Computed values

Within r²SCAN+rVV10 with HSE06 band edges, hydrogen replacing selenium in α-arsenic triselenide (on the 4e site with 2 As neighbours at a mean 2.41 Å) (remark: this method missed its lab check) is found to have a maximum stable charge state, q_max of 1 e and a lower limit of the stable charge states of -1 e.
C on N's site in wurtzite AlN (space group P63mc) was studied in DD-RSH-CAM (remark: a further charge may be stable; this method missed its lab check), where its maximum stable charge state, q_max equals 5 e and its lower limit of the stable charge states equals -1 e.
Within dielectric-dependent range-separated hybrid r²SCAN, substitutional Co on the Pt site in freestanding 1T-PtSe2 monolayer is found to have a highest thermodynamically stable charge state of 0.00 e and a lower limit of the stable charge-state range of -1 e.
Within dielectric-dependent range-separated hybrid r²SCAN, substrate-free 1L-SnO with one adsorbed Au atom is found to have a highest thermodynamically stable charge state of 1 e and a lower limit of the stable charge-state range of -1 e.
Within DFT-HSE06, interstitial Ni in monoclinic HfO2 (space group P21/c) (remark: a lower state may be missing; a further charge may be stable; this method missed its lab check) is found to have a maximum stable charge state, q_max of 3 e and a lower limit of the stable charge states of 0.00 e.
Within r²SCAN with HSE06 band edges, a titanium interstitial defect in sinoite (disilicon dinitride oxide) (remark: a lower state may be missing; a further charge may be stable) is found to have a maximum stable charge state, q_max of 3 e.
Aluminum replacing molybdenum in 2H-molybdenum ditelluride was studied in r²SCAN+rVV10 with HSE06 band edges (remark: this method missed its lab check), where its maximum stable charge state, q_max equals 1 e.
Phosphorus replacing oxygen in indium gallium zinc oxide (space group R3m, no. 160) (on the 3a site with 3 Ga neighbours at a mean 1.91 Å) was studied in r²SCAN with HSE06 band edges (remark: a lower state may be missing; a further charge may be stable; this method missed its lab check), where its maximum stable charge state, q_max equals 5 e.
Si on Al's site in In3AlAs4 (space group P-43m) (an ordered alloy) was studied in DD-RSH-CAM (remark: this method missed its lab check), where its maximum stable charge state, q_max equals 1 e and its lower limit of the stable charge states equals 0.00 e.
Within r²SCAN with HSE06 band edges, a tungsten interstitial defect in ScAl7N8 (scandium aluminum nitride) (space group Cm, no. 8) (an ordered alloy) (remark: a lower state may be missing; a further charge may be stable) is found to have a maximum stable charge state, q_max of 6 e and a lower limit of the stable charge states of 0.00 e.
Sulfur replacing oxygen in tetragonal lead titanate (on the 1b site with 1 Ti neighbours at a mean 1.76 Å) was studied in r²SCAN with HSE06 band edges (remark: a further charge may be stable), where its maximum stable charge state, q_max equals 6 e and its lower limit of the stable charge states equals 0.00 e.
Within DD-RSH-CAM, copper replacing zirconium in baddeleyite (zirconia) (remark: the carriers may be the host's own; a charge may not be stable; a further charge may be stable; this method missed its lab check) is found to have a maximum stable charge state, q_max of 3 e.
Within DFT-HSE06, interstitial Cu in CuAu-ordered GaAlAs2 (space group P-4m2) (an ordered alloy) (remark: a lower state may be missing; this method missed its lab check) is found to have a maximum stable charge state, q_max of 1 e and a lower limit of the stable charge states of 0.00 e.
Cu on Mg's site in MgAl2O4 spinel (space group Fd-3m) was studied in DD-RSH-CAM (remark: the carriers may be the host's own; a charge may not be stable; a further charge may be stable; this method missed its lab check), where its maximum stable charge state, q_max equals 3 e.
Within r²SCAN with HSE06 band edges, Nb on Ti's site in tetragonal BaTiO3 (space group P4mm) (remark: the perfect host is probably unstable at 0 K; a further charge may be stable; this method missed its lab check) is found to have a maximum stable charge state, q_max of 1 e and a lower limit of the stable charge states of 0.00 e.
Magnesium replacing zirconium in HZO (space group P-1, no. 2) (an ordered alloy) was studied in r²SCAN with HSE06 band edges (remark: a further charge may be stable), where its maximum stable charge state, q_max equals 0.00 e and its lower limit of the stable charge states equals -2 e.
Carbon replacing indium in zinc-blende indium phosphide (space group F-43m, no. 216) was studied in DD-RSH-CAM (remark: this method missed its lab check), where its maximum stable charge state, q_max equals 1 e.
Within DD-RSH-CAM, sulfur replacing arsenic in zinc-blende indium arsenide (remark: a further charge may be stable; this method missed its lab check) is found to have a maximum stable charge state, q_max of 1 e and a lower limit of the stable charge states of 0.00 e.
A sodium interstitial defect in 3R-indium monoselenide was studied in DFT-HSE06 (remark: a lower state may be missing; this method missed its lab check), where its maximum stable charge state, q_max equals 1 e and its lower limit of the stable charge states equals 0.00 e.
Within r²SCAN with HSE06 band edges, interstitial Fe in zinc-blende GaAs (space group F-43m) (remark: a lower state may be missing; a charge may not be stable) is found to have a maximum stable charge state, q_max of 2 e.
Within DD-RSH-CAM, carbon replacing fluorine in rhombohedral aluminum fluoride (remark: a further charge may be stable) is found to have a maximum stable charge state, q_max of 3 e and a lower limit of the stable charge states of -3 e.
A cobalt interstitial defect in rock-salt magnesium oxide was studied in DFT-HSE06 (remark: a lower state may be missing; this method missed its lab check), where its maximum stable charge state, q_max equals 3 e.
Within DD-RSH-CAM, yttrium replacing zinc in zinc-blende ZnSe (remark: this method missed its lab check) is found to have a maximum stable charge state, q_max of 1 e and a lower limit of the stable charge states of 0.00 e.
Within r²SCAN with HSE06 band edges, a zinc interstitial defect in α-gallium oxide (space group R-3c, no. 167) (remark: a further charge may be stable; a lower state may be missing) is found to have a maximum stable charge state, q_max of 2 e and a lower limit of the stable charge states of 0.00 e.